crystal, space group, system, theory, remark, electron effective mass m* [m₀]
In3TeSeS, Cm, "+2% biaxial strain in the (100) plane, other dimensions held", PBE+D3(BJ), -, 0.10
Ga4Se3S, P3m1, -1.5% biaxial strain in the (0001) plane, r2SCAN+rVV10, -, 0.50
orthorhombic barium dichloride, -, -, DFT (PBEsol), -, 0.70
ordered Ga0.5Al0.5As, No. 156, +2.4% equibiaxial strain in (0001), LAK, -, 0.13
tetragonal lithium indate, -, -, DFT (PBEsol), -, 0.29
Y3In2Al2GaN8, No. 8, -, DFT (LDA), -, 0.48
Cs2Zn3N2Se, No. 191, -, DFT (PBE), -, 0.23
AgTlTeO3, No. 45, +1.12% [100]/[010] shear strain, DFT (PBE), -, 0.57
LaYAl2O6, No. 121, "biaxially strained by -3% in the (001) plane, cell otherwise fixed", DFT (PBE), -, 0.63
W2MoO9, No. 65, "ε_[100] = +1%, uniaxial", DFT (PBE), doubtful: the gap is so narrow that the bands may be inverted, 0.23
La2Ti2O7, Cmc21, -, DFT (PBE), -, 1.97
3R-CuRhO2, -, -, vdW-DF-cx, -, 0.53
ZrSi2O6, No. 5, -, GLLB-SC, -, 0.64
Al3TaO7, No. 20, -, DFT (PBEsol), -, 0.73
Ruddlesden-Popper distrontium stannate, No. 139, -2% equibiaxial strain in (001), DFT (PBEsol), -, 0.35
Zn2Hg2S3Se, Pmm2, -1.6% uniaxial strain along [100], DFT (PBE), doubtful: the gap is so narrow that the bands may be inverted, 0.04
ordered AlP0.375As0.625, No. 6, "under uniaxial strain of -3.6% in the [001] direction, other dimensions fixed", DFT (PBEsol), -, 0.31
ordered Si0.75Ge0.25O2, No. 47, -, DFT (r2SCAN), -, 0.45
CsBrF, No. 139, +1.5% equibiaxial strain in (001), DFT (PBE), -, 1.58
InScAl2N4, Cm, -, DFT (r2SCAN), -, 0.28
K3TaO8, No. 121, -, WC, -, 1.51
beta-germanium(IV) nitride, -, "biaxially strained by +1% in the (0001) plane, cell otherwise fixed", DFT (PBEsol), -, 0.23
ordered In0.25Sc0.75N, No. 25, +1% equibiaxial strain in (001), DFT (PBE), doubtful, 0.38
strontium pyroniobate, No. 36, -, SCAN, -, 0.97
zirconium(IV) molybdate, No. 15, +3% equibiaxial strain in (010), DFT (PBE), -, 1.50
LiBS2, R3m, at 4 GPa, mBJ, -, 0.48
YSc3AlInN6, Pmm2, +1.6% uniaxial strain along [100], DFT (PBEsol), -, 0.36
Mg3CdGe2Si2N8, No. 1, using the Mg3ZnGe2Si2N8 cell parameters, DFT (PBE), -, 0.28
Sc2In2AlN5, No. 160, -, DFT (PBE), -, 0.41
BeZn2SSe2, No. 156, -, DFT (r2SCAN), -, 0.18
CuAgCl2, No. 115, -, AM05, -, 0.20
zirconium(IV) chloride, No. 13, "under uniaxial strain of -3% in the [100] direction, other dimensions fixed", DFT (LDA), doubtful, 2.86